PbFeBa₂S₆ (P4/mmm); DFT-r2SCAN; atomic volume: 25.1 Å^3/atom
CoCl₃ (R-3); rev-vdW-DF2; onset of the high-absorption region (α ≥ 10/μm): 1.312 eV; reflectance at 589 nm: 18.88 %; index of refraction at 589 nm: 2.320; imaginary refractive index (589 nm): 0.646; index of refraction at 193 nm: 0.663; imaginary refractive index (193 nm): 0.188
C₂₀H₁₈ (C2), +3.6% biaxial strain in the (001) plane, other dimensions held; r2SCAN+rVV10; hole effective mass (harmonic mean over directions): 3.427 mₑ; strain energy Es: 1.305 meV per atom; average in-plane stress (tensile positive): 0.594 GPa
MgCdSSe (R3m), +1.5% uniaxial strain along [0001]; DFT-HSE06; atomic volume: 26.0 Å^3/atom
RhLi₂Cs₂O₄ (Immm), +3% biaxial strain in the (001) plane; DFT-PBEsol; magnetization M: 0.11 μB/atom
GaAlIn₂P₂As₂ (P1); DFT-HSE06; ΔEf: -0.44 eV per atom
SnCoMn (I4mm); DFT-PBEsol; lowest ω_opt(Γ) (< 0 if imaginary): 153.0 cm⁻¹
RhCrCoSe₄ (Cm); DFT-r2SCAN; atomic volume: 18.2 Å^3/atom
RaCrF6 (R-3m); DFT-PBEsol; density of states within about 0.2 eV of the Fermi energy: 0.928 states/eV per atom; spin polarization near the Fermi level: 100 %; maximum local spin moment: 1.900 Bohr magnetons
RbCrSe2O8 (P-3); vdW-DF2 (remark: doubtful); effective mass of electrons: 2.89 mₑ
CdBr2, sheet, +2% uniaxial strain in its plane, at right angles to a shortest lattice vector, other dimensions held; DFT-r2SCAN; valence band maximum below the vacuum level: 7.66 eV
ε-Co (P4₁32), -3.6% biaxial strain in the (001) plane; DFT-HSE06; magnetization M: 1.89 μB/atom; vs measured: unstrained Co (phase not stated): saturation moment per atom 1.72 μB (at absolute zero)
Ga2SiSe (Pmm2); MACE-MPA-0 (machine-learned potential); atomic volume: 23.8 Å^3/atom
WNi4Al (F-43m); DFT-r2SCAN (remark: doubtful); bulk modulus B0: 238 GPa
SbS2 (C2/m); rev-vdW-DF2; hole effective mass (harmonic mean over directions): 0.526 mₑ
Pb₃SnIn₂Fe₆ (Imm2), at 3 GPa; HSE12 (remark: not the ground state); magnetization M: 1.38 μB/atom